spinel CdRh2O4
functional: DFT (PBEsol)
remark: doubtful
static ε_r: 13.1

Cu2AlGaS4 in I-4, -2% biaxial strain in the (001) plane
functional: DFT (PBE)
remark: doubtful
static ε_r: 9.9

enargite-type copper(I) tetrathiophosphate, +6.75% [100]/[001] shear strain
functional: DFT (r2SCAN)
static ε_r: 10.1

wurtzite GaN in P63mc, +0.5% biaxial strain in the (0001) plane
functional: DFT (PBEsol)
static ε_r: 10.6
experiment: unstrained GaN (2H, P63mc): static permittivity 8.9

InAl2P3 in Pmm2, #25, -2.4% (010) biaxial strain
functional: DFT (PBE)
remark: doubtful
static ε_r: 11.4

Mg3ZnO4 in P4/mmm, -3% uniaxial strain along [001]
functional: DFT (LDA)
static ε_r: 12.1

Rb2PtC2 in P-3m1, #164
functional: DFT (PBE)
remark: doubtful
static ε_r: 13.9

Sc2InN3 in Immm, #71, at p = 2 GPa
functional: DFT (PBE)
static ε_r: 46.2

ordered Ge0.5Si0.5O2 in Cmmm, #65, +2.4% [100] uniaxial strain, lateral dimensions fixed
functional: DFT (r2SCAN)
static ε_r: 12.9

CaBe2CS in P3m1
functional: DFT (PBE)
static ε_r: 14.6

Ga2CS in R3m, #160, +2% [0001] uniaxial strain, lateral dimensions fixed
functional: DFT (PBE)
remark: doubtful
static ε_r: 12.8

LiYO2 in I4_1/amd, #141, using the LiInO2 cell parameters
functional: DFT (PBEsol)
static ε_r: 24.5

wurtzite aluminum monophosphide, +2.25% [11-20]/[0001] shear strain
functional: DFT (PBEsol)
static ε_r: 10.7
experiment: unstrained AlP (zincblende, F-43m): static permittivity 9.8

B2 caesium chloride, (001) biaxial strain, ε_∥ = +1.5%, ε_⊥ = 0
functional: DFT (PBEsol)
static ε_r: 9.2
experiment: unstrained CsCl (Pm-3m): static permittivity 6.95

zinc-blende Si0.5Ge0.5, -0.8% (001) biaxial strain
functional: DFT (PBEsol)
static ε_r: 14.9

α-lithium aluminium oxide, at p = 6 GPa
functional: DFT (PBE)
static ε_r: 10.8